First-principles data

Q: What does PBE+D3(BJ) give for monoclinic WMo3S6Te2 (space group Pm) (remark: doubtful: the gap is so narrow that the bands may be inverted)?
A: The hole effective mass (harmonic mean over directions) is 1.957 m₀.

Q: What does DFT-PBEsol give for tetragonal Hf2ZrTiO8 (space group P-42m) (remark: doubtful: it includes the strain energy of another functional's geometry)?
A: The mixing energy relative to Zr3TiO8 and Hf3TiO8 in the P-43m structure is 0.182 meV atom⁻¹.

Q: What does DFT-PBEsol give for a substitutional oxygen impurity at the nitrogen site in rock-salt aluminum nitride (1-in-16 replacement)?
A: The substitution energy E_sub is 1.0 eV.

Q: What does PBEsol0 give for a neutral O vacancy (next to 1 Ge and 2 Sn) in Sn2SiGeO8 (space group Immm) (24-atom cell) (remark: doubtful)?
A: The computed largest energy gap near the Fermi level is 1.915 eV.

Task: estimate the DFT-PBEsol result for the (010) surface of Ga2AlAs3 (space group Imm2) (6.0 Å film).
Answer: computed Eg 0.2 eV

Q: What does DFT-PBEsol give for the (110) surface of chalcopyrite CuInSe2 (space group I-42d) (6.1 Å film)?
A: The E_vac − E_CBM is 4.5 eV.
In the lab, CuInSe2 (I-42d) shows an electron affinity of 4.6 eV.

Task: estimate the DFT (LDA) result for monoclinic WMoS3Se (space group Pm) (remark: doubtful).
Answer: effective mass of electrons 0.56 m₀

Task: estimate the DFT (LDA) result for trigonal Al5InAs6 (space group P31m) (remark: doubtful: it includes the strain energy of another functional's geometry).
Answer: mixing energy relative to InAs and AlAs in the P3m1 structure 1.209 meV atom⁻¹

Q: What does DFT-PBE give for a substitutional antimony impurity at the tellurium site (site 2 of 3) in trigonal Cd4SeTe3 (space group P3m1) (8.33% Sb-doped) (remark: doubtful: the moment doesn't fit the electron count, so bands are partly filled on this k-mesh)?
A: The net μ_spin per cell is 0.556 Bohr magnetons and the maximum local spin moment is 0.103 Bohr magnetons.

Q: What does PBE+D3(BJ) give for a sheet of hexagonal NbSeTe (space group P63mc) (2-layer-thick film)?
A: The energy of cleavage is 0.6 J/m².

Task: estimate the SCAN result for the orthorhombic ZrPtSi(001) surface (space group Pnma) (d_slab = 18.8 Å).
Answer: work function 4.0 eV

Task: estimate the AM05 result for tetragonal RbAgF3 (space group I4/mcm).
Answer: DOS within ~0.4 eV of EF 0.260 states/eV per atom